RhCuZn2 (space group P4/mmm) by r²SCAN -> ΔE_f -0.30 eV/atom
KSiB3 (space group R-3m) by r²SCAN+rVV10 -> ΔE_f -0.11 eV/atom
Sr2Sb2Te (space group I4/mmm) by GGA-PBE -> ΔE_f -1.02 eV/atom
C4H2NBr2 (space group P-1), spin polarization neglected by r²SCAN+D4 -> ΔE_f 0.31 eV/atom
Rb2RhF6 (space group P-3m1) by r²SCAN -> ΔE_f -2.46 eV/atom
Co5Pd (space group P-3m1) by r²SCAN -> ΔE_f 0.07 eV/atom
HfOTe (space group P4/nmm) by GGA-PBE -> ΔE_f -2.08 eV/atom
Sr4ZnTiOs2O12 (space group P-1) by r²SCAN+U -> ΔE_f -2.55 eV/atom
NaMn3N4 (space group Pm-3m) by r²SCAN -> ΔE_f -0.12 eV/atom
LiNbF6 (space group R-3) by r²SCAN -> ΔE_f -3.38 eV/atom
Ac2HAsO2 (space group Imm2) by LDA -> ΔE_f -2.43 eV/atom
ScRh3B (space group Pmm2) by GGA-PBEsol -> ΔE_f -0.71 eV/atom
Li5Tl3Br12 (space group P-1) by r²SCAN+rVV10 -> ΔE_f -1.18 eV/atom
BaFe2Se4 (space group I4/m) by r²SCAN+rVV10 -> ΔE_f -1.01 eV/atom
ordered WI1.5Cl1.5 (space group P-62m) by r²SCAN+U+rVV10 -> ΔE_f -0.56 eV/atom
TcBe2 (space group P6_3/mmc) by GGA-PBE -> ΔE_f -0.39 eV/atom
cubic lithium nitride by r²SCAN+rVV10 -> ΔE_f -0.33 eV/atom [experimental value: Li3N (P6/mmm): formation enthalpy = -164.93 kJ/mol (298 K, solution calorimetry)]
La2MnSiF4 (space group P4/nmm) by r²SCAN+U -> ΔE_f -3.10 eV/atom
Pb3TaSe2 (space group P-6m2), spin polarization neglected by r²SCAN -> ΔE_f -0.48 eV/atom
TlSbS2 (thallium antimony sulfide) (space group C2/c) by HSE06+D3 -> ΔE_f -0.35 eV/atom
PbHgF6 (space group P2_1/m) by GGA-PBEsol -> ΔE_f -1.70 eV/atom
Na2Pd2In (space group C2/c) by r²SCAN -> ΔE_f -0.27 eV/atom
Li3Fe2Cr2O8 (space group C2/m) by r²SCAN+U -> ΔE_f -2.05 eV/atom
RbAuSe (space group Cmcm) by HSEsol -> ΔE_f -0.79 eV/atom